DFT results

compound; space group; case; theory; result
AlRh4TiZn2; P4/mmm; -; rMS-RPBEl; density of states within about 0.4 eV of the Fermi level 0.242 states/eV per atom
Al2Mn2NiRuTi2; P-4m2; -; r2SCAN meta-GGA; "density of states within about 0.4 eV of the Fermi level 0.521 states/eV per atom; spin polarisation near the Fermi level -28.65 %; largest spin moment on one atom 3.579 μB"
Al3CoSc3Sn2; P31m; Ga_{Al} center, 1 in 9; r2SCAN+SOC; density of states within about 0.4 eV of the Fermi level 0.419 states/eV per atom
GeScSe; P4/nmm; neutral V_{Se} center, 24-atom cell; DFT (PBEsol); density of states within about 0.4 eV of the Fermi level 0.338 states/eV per atom
beta-diniobium carbide; -; La_{Nb} center, 16.7% La; r2SCAN meta-GGA; density of states within about 0.4 eV of the Fermi level 0.595 states/eV per atom
Ca5Mg; P4/mmm; neutral O_{i} center, 24-atom cell; HSE12s; density of states within about 0.4 eV of the Fermi level 0.839 states/eV per atom
PdPt23Te12; Cm; -; DFT (PBEsol); density of states within about 0.4 eV of the Fermi level 0.467 states/eV per atom
NbRhTaTi; F-43m; Mo_{Ta} center, 1 in 8; r2SCAN meta-GGA; density of states within about 0.4 eV of the Fermi level 0.817 states/eV per atom
SrAu2Ga; P63/mmc; -; r2SCAN meta-GGA; density of states within about 0.4 eV of the Fermi level 0.442 states/eV per atom
ordered Ge1.5Si1.5C; Pm; -; HSE06 hybrid DFT; density of states within about 0.4 eV of the Fermi level 0.089 states/eV per atom
Ba2SrAu; P4/mmm; neutral Au interstitial, 32-atom cell; r2SCAN+SOC; density of states within about 0.4 eV of the Fermi level 0.930 states/eV per atom
As4Ca2MnPd3; P-4m2; Cd_{Ca} center, 1 in 8; r2SCAN+rVV10; "density of states within about 0.4 eV of the Fermi level 0.377 states/eV per atom; spin polarisation near the Fermi level 12.82 %; largest spin moment on one atom 4.079 μB"
AgCuIn4; Cccm; neutral V_{In} center (site 2 of 2), 36-atom cell; DFT-LDA; density of states within about 0.4 eV of the Fermi level 0.361 states/eV per atom
ordered Sc3AsTe1.5Se0.5; C2/m; neutral V_{Sc} center (next to 2 As, 1 Se and 3 Te), 36-atom cell; HSEsol; density of states within about 0.4 eV of the Fermi level 0.358 states/eV per atom
Ga2OTi3; P4_132; Hg_{Ga} center, 1 in 8; OFR2; density of states within about 0.4 eV of the Fermi level 0.531 states/eV per atom
HfMn3Pt12; P4/mmm; -; DFT (PBEsol); "density of states within about 0.4 eV of the Fermi level 0.716 states/eV per atom; spin polarisation near the Fermi level 31.75 %; largest spin moment on one atom 3.838 μB"